Q: What does r²SCAN+SOC give for a neutral W vacancy (next to 6 Se) in TaW3Se6Te2 (P-6m2) (36-atom cell, from the pure elements) (remark: doubtful: it includes the strain energy of another functional's geometry)?
A: The formation energy E_f is 4.5 eV.

Task: estimate the GGA-PBEsol result for a neutral Pt vacancy (site 1 of 4) in Pt9Zn2In (P4/mmm) (24-atom cell, from the pure elements).
Answer: formation energy E_f 1.3 eV

Task: estimate the r²SCAN result for a neutral indium vacancy (VIn) (site 1 of 2) in Ag15In4Sn (P4/mmm, No. 123) (40-site supercell, all Δμ = 0 relative to the elemental phases).
Answer: formation energy E_f 0.8 eV

Task: estimate the r²SCAN+D3(BJ) result for a neutral tin vacancy (VSn) in Cu2ZnSnO4 (C2/m, No. 12) (32-site supercell, all Δμ = 0 relative to the elemental phases).
Answer: formation energy E_f 6.9 eV

Task: estimate the r²SCAN result for a neutral native zinc interstitial (Zn(i)) in Cd5ZnS2Se4 (Cm, No. 8) (36-site supercell, all Δμ = 0 relative to the elemental phases).
Answer: formation energy E_f 2.1 eV

Q: What does GGA-PBEsol give for a neutral arsenic antisite on the nitrogen site (AsN) in CaMn2NAs (Cmcm, No. 63) (30-site supercell, all Δμ = 0 relative to the elemental phases)?
A: The formation energy E_f is 2.4 eV.

Q: What does GGA-PBEsol give for a neutral Ti interstitial in Ti6CuAl (P-6m2) (24-atom cell, from the pure elements)?
A: The formation energy E_f is 2.1 eV.

Task: estimate the r²SCAN result for a neutral Hg vacancy in Ag2HgGeS2Te2 (Fmm2) (32-atom cell, from the pure elements).
Answer: formation energy E_f 0.8 eV

Q: What does MACE-MPA-0 (machine-learned potential) give for a neutral oxygen vacancy (VO) (site 3 of 3) in Mg3Zn4O7 (R3, No. 146) (28-site supercell, all Δμ = 0 relative to the elemental phases)?
A: The formation energy E_f is 5.3 eV.

Task: estimate the r²SCAN+D3(BJ)-ATM result for a neutral Na vacancy in RbNaMg2Bi2 (P4mm) (24-atom cell, from the pure elements).
Answer: formation energy E_f 1.5 eV

Q: What does rMS-RPBEl give for a neutral silicon antisite on the cobalt site (SiCo) (5-fold site) in Zr2Co3Si5 (C2/c, No. 15) (40-site supercell, all Δμ = 0 relative to the elemental phases) (remark: doubtful: it includes the strain energy of another functional's geometry)?
A: The formation energy E_f is 3.1 eV.

Task: estimate the GGA-PBEsol result for a neutral Mg vacancy (site 1 of 3) in Mg3Ga2O6 (R3m) (33-atom cell, from the pure elements).
Answer: formation energy E_f 9.0 eV

Task: estimate the LDA result for a neutral Al vacancy in Ag7Al (P4/mmm) (32-atom cell, Ag-rich) (remark: doubtful: it includes the strain energy of another functional's geometry).
Answer: formation energy E_f 1.4 eV

Task: estimate the N12 result for a neutral gold antisite on the palladium site (AuPd) in Zr4PdAu (P4/mmm, No. 123) (24-site supercell, all Δμ = 0 relative to the elemental phases) (remark: doubtful: it includes the strain energy of another functional's geometry).
Answer: formation energy E_f 0.3 eV

Task: estimate the r²SCAN result for a neutral tin vacancy (VSn) (next to 3 Ge and 1 Sn) in Sn2SiGe3 (P1, No. 1) (24-site supercell, all Δμ = 0 relative to the elemental phases).
Answer: formation energy E_f 2.2 eV

Q: What does LAK give for a neutral fluorine vacancy (VF) (site 1 of 2) in PbGe2F6 (C2/m, No. 12) (36-site supercell, all Δμ = 0 relative to the elemental phases) (remark: doubtful: it includes the strain energy of another functional's geometry)?
A: The formation energy E_f is 5.0 eV.